SevenNet-0 (machine-learned potential) run on Ni6Zn2N (P4/mmm) finished: lowest q = 0 optical phonon frequency ν_opt (minus sign if imaginary) = 107.5 cm⁻¹